Computed values

| crystal | space group | theory | mean atomic volume [Å³ per atom] |
|---|---|---|---|
| monoclinic In₂₄MoSi₂₃O₇₂ | C2 | r2SCAN | 13.5 |